Computed values

Calculations on V₄CrTe₄ (space group I4/m, no. 87) with r2SCAN meta-GGA yield a hole eff. mass (directional harmonic avg.) of 0.506 m_0.
Calculations on BaSr2TeS2 (space group Cc) with GGA-PBEsol yield a hole eff. mass (directional harmonic avg.) of 0.481 m_0, a Hill-averaged shear modulus GH of 25.32 GPa, an E_VRH of 63.40 GPa, a highest Γ-point phonon frequency of the simulation cell of 231.1 cm⁻¹, an energy relative to the composition-weighted average of BaSr₂S₃ and BaSr₂Te₃ in their C2/c forms of 45.23 meV/atom and an isotropic Poisson ratio (VRH) of 0.252.
Calculations on Mg2MnSe3 (space group Imm2) with optPBE-vdW (remark: not the ground state; doubtful) yield a hole eff. mass (directional harmonic avg.) of 0.513 m_0.
With TASK, we obtain for Ga2Si2O7 (space group C2/m) a hole eff. mass (directional harmonic avg.) of 1.784 m_0.
With EV93, we obtain for Sr₆SeTe₅ (space group C2/m, no. 12) a hole eff. mass (directional harmonic avg.) of 0.428 m_0.
Calculations on NaBeP (space group P4/nmm, no. 129) with GGA-PBEsol yield a hole eff. mass (directional harmonic avg.) of 0.360 m_0, a Hill-averaged shear modulus GH of 38.14 GPa, an E_VRH of 92.32 GPa, a C11 of 137.4 GPa and a C12 of 22.67 GPa.
With GGA-PBEsol, we obtain for SrSnO₂ (space group Pmmn, no. 59) (remark: doubtful) a hole eff. mass (directional harmonic avg.) of 1.610 m_0.
With HLE16, we obtain for ordered InP₀.₈As₀.₂ (space group I4̄, no. 82) a hole eff. mass (directional harmonic avg.) of 0.181 m_0.
Calculations on a sheet of SiAsS (space group P-1) (2 layers) with revTPSS yield a hole eff. mass (directional harmonic avg.) of 2.037 m_0.
Calculations on CsIF₆ (space group R3̄, no. 148) with r2SCAN meta-GGA (remark: doubtful) yield a hole eff. mass (directional harmonic avg.) of 4.489 m_0.
Calculations on a free-standing 2D crystal of HgTeCl (space group P1̄, no. 2) (1-layer slab) with r2SCAN+D3(BJ)+SOC yield a hole eff. mass (directional harmonic avg.) of 0.276 m_0.
Calculations on Ca₅Mg₃C₁₆ (space group Fmmm, no. 69) with GGA-PBEsol yield a hole eff. mass (directional harmonic avg.) of 1.845 m_0.